DFT results

- amorphous TiO$_2$ surface with an OH density of 4.1 nm⁻², MoCl5 adsorbed on a full inhibitor layer of bis(dimethylamino)dimethylsilane (bound by SiMe2(NMe2)2 + H* → SiC4H12N* + C2H7N; 2.0 per nm²), less one molecule per cell,, surface cell area 1.46 nm²: r2SCAN+rVV10 (remark: one patch of a glass that a learned potential made) minimum Cl(molecule)–H(surface) distance 2.31 Å, minimum Cl(molecule)–Ti(surface) distance 2.51 Å, minimum Mo(molecule)–O(surface) distance 1.93 Å, height of the precursor's Mo relative to the undisturbed layer's topmost non-H atom -0.7 Å, net Bader charge on the adsorbed molecule -0.24 e
- Al(CH3CH(CH2)CH3)(N(CH3)2) adsorbed on Al-terminated γ-TiAl(110): rev-vdW-DF2 (remark: this method missed its lab check) formation energy relative to Al(s), CH$_4$(g), NH$_3$(g) and H$_2$(g) 2.21 eV
- β-Si$_3$N$_4$, Ir$_\text{i}$ defect, charge -1, atom: Si with 4 N at 1.76 to 1.86 Å and 1 Ir at 2.29 Å, 2.3 Å from the defect: HSE06 ΔSCF on r2SCAN geometries (remark: such values missed their lab check; the frozen core may make Si's shifts 10 to 20% too large) Si 2p core-level shift relative to the perfect crystal -0.90 eV
- WO$_2$(OH)$_2$(H$_2$O)$_2$ + C$_6$H$_8$O$_7$ = WO(C$_6$H$_6$O$_7$)(OH)$_2$ + 3 H$_2$O (aqueous), ligand, in any protonation state: citrate: PBE0-D3(BJ)/SMD//B3LYP-D4 with 12 explicit outer waters (remark: not checked against measurements, and ωB97M-V/SMD's mean absolute error on binding constants is 1.8 log units) common logarithm of the reaction equilibrium constant at 25 °C 6.7
- gas-phase reaction SnCl2(AsH3) → SnCl2 + AsH3: ωB97M-V//PBE0-D3(BJ) (remark: not checked against measurements) bond-breaking enthalpy at 298 K 32.7 kJ mol⁻¹, ΔG (298 K, 1 bar) -5 kJ mol⁻¹, ΔG (500 K, 1 bar) -33 kJ mol⁻¹, ΔG (700 K, 1 bar) -61 kJ mol⁻¹
- isolated system of one neutral yttrium atom and one neutral barium atom, lowest state found, E(AB) − E(A) − E(B): scalar-relativistic r2SCAN (remark: not checked against measurements) interaction potential at an internuclear distance of 0.35 Å 8365.4 eV, interaction potential at an internuclear distance of 0.4 Å 5735.4 eV, interaction potential at an internuclear distance of 0.45 Å 4113.6 eV, interaction potential at an internuclear distance of 0.5 Å 3056.8 eV, interaction potential at an internuclear distance of 0.6 Å 1763.7 eV, interaction potential at an internuclear distance of 0.7 Å 1033.4 eV
- amorphous HfO$_2$ surface with an OH density of 6.7 nm⁻², reaction C2H5* → C2H4 + H* at a full inhibitor layer of iodoethane (bound by EtI → C2H5* + I*; 1.7 per nm²), surface cell area 1.19 nm²: transition-state theory on optB88-vdW//r2SCAN+rVV10 (remark: r2SCAN+rVV10 missed its lab check on layers' densities and losses; one patch of a glass that a learned potential made) log₁₀ of the net reaction rate per surface site (s⁻¹) at 150 °C, side reactions ignored -8.5, log₁₀ of the net reaction rate per surface site (s⁻¹) at 250 °C, side reactions ignored -4.4, log₁₀ of the net reaction rate per surface site (s⁻¹) at 350 °C, side reactions ignored -1.6, log₁₀ of the net reaction rate per surface site (s⁻¹) at 450 °C, side reactions ignored 0.4
- La$_3$In$_4$Ge in I4/mcm, r2SCAN-relaxed structure: r²SCAN ballistic conductance per unit area across the (001) plane 0.253 ×10¹⁵ S/m², ballistic conductance per unit area across the (100) plane 0.248 ×10¹⁵ S/m², ballistic conductance per unit area across the (110) plane 0.246 ×10¹⁵ S/m², ballistic conductance per unit area across the (101) plane 0.253 ×10¹⁵ S/m², ballistic conductance per unit area across the (111) plane 0.246 ×10¹⁵ S/m²
- 16-formula-unit brookite TiO$_2$ cell containing 2 B in place of Ti and 1 vacant O site, lowest-energy configuration found, zero stress, space group P1: r2SCAN+rVV10 (remark: not checked against measurements; the brookite cell's phonons weren't tested) shortest unit-cell edge 5.112 Å, length of the intermediate cell axis 5.464 Å, lattice constant along the longest crystallographic axis 9.167 Å, unit-cell volume per formula unit (V/Z) 32.01 Å^3, largest atomic shift from an ideal position 1.19 Å
- Ti$_2$N in P4$_2$/mnm, diffusion of interstitial H, without tunneling correction, parallel to [001] (fastest direction), H$_2$ pressure of 1 bar, dilute-solution approximation, ignoring compound precipitation: r2SCAN + harmonic transition-state theory (remark: not checked against measurements; rough, as the barrier is comparable to kT; beyond the dilute limit, so only a formal value) log10 P (permeability in atoms/m/s, T = 100 °C) 24.5, log10 P (permeability in atoms/m/s, T = 400 °C) 22.1, log10 P (permeability in atoms/m/s, T = 800 °C) 21.0
- aqueous-phase [Au(C$_3$H$_3$O$_4$)(OH)]−, linear, singlet, ligand bound by 1 carboxyl O, protonated at carboxyl O; ligand, in any protonation state: malonate: B3LYP-D4/C-PCM with no outer waters d(Au–O_carboxyl) 2.060 Å, d(Au–OH) 2.006 Å
- reaction Mo((CH3)3CN)* → Mo(CH3C(CH2)(CH3)N)* + H* on Mo(110): rev-vdW-DF2 (remark: the barrier may be too low, as DFT didn't follow the whole path) C–H distance in the transition state, breaking bond 1.55 Å, transition-state imaginary-mode wavenumber with immobile slab atoms, sign dropped 826 cm-1, q$_{ads}$(TS), net Bader charge -0.98 e, ΔZPE‡ (forward) -0.14 eV